Q: What does G0W0 from r2SCAN give for the potassium copper niobium sulfide K$_{2}$CuNbS$_{4}$ [Fddd] (lattice parameters and atomic positions from r2SCAN+rVV10)?
A: The calculated least direct gap is 3.66 eV.

Q: What does DD-RSH-CAM give for P replacing C in LiCa$_{2}$C$_{3}$H [P4/mbm] (4g (0.36, 0.86, 0))?
A: The transition level above valence band (+1/-1) is 0.89 eV and the transition level below conduction band (+1/-1) is 1.44 eV.

Q: What does r2SCAN + spin-orbit coupling give for the titanium manganese platinum antimonide Ti$_{2}$MnPtSb$_{2}$ [R3m]?
A: The orbital moments (spins along c, Mn) is 0.037 μB and the orbital moments (spins along a, Mn) is 0.019 μB.

Task: estimate the r2SCAN meta-GGA result for Y3O2(SeO3)2Cl [Pnma].
Answer: rms displacement along one axis at 298 K (Y) 0.080 Å, rms displacement along one axis at 298 K (Se) 0.088 Å, rms displacement along one axis at 298 K (Cl) 0.107 Å and rms displacement along one axis at 298 K (O) 0.104 Å

Q: What does HSE06 hybrid DFT give for K2SmBiSe4 [P2/m] (remark: 4f levels left out)?
A: The calculated band gap with spin-orbit coupling is 2.00 eV and the calculated least direct gap with spin-orbit coupling is 2.04 eV.

Q: What does r2SCAN + spin-orbit coupling give for FeRh4Al5 [P4/mmm]?
A: The magnetic anisotropy constant is 0.017 MJ/m³ and the magnetic anisotropy energy is 0.014 meV per magnetic atom.

Q: What does r2SCAN + spin-orbit coupling give for the Mn-Rh-Pd compound MnRh$_{6}$Pd [P4/mmm]?
A: The orbital moments (spins along c, Mn) is 0.027 μB, the orbital moments (spins along c, Pd) is 0.028 μB, the orbital moments (spins along a, Mn) is 0.032 μB and the orbital moments (spins along a, Pd) is 0.029 μB.

Task: estimate the r2SCAN+U+rVV10 result for MnAsF2 [P21/m].
Answer: nearest neighbours (Mn–F) 2.11 Å and nearest neighbours (As–As) 2.34 Å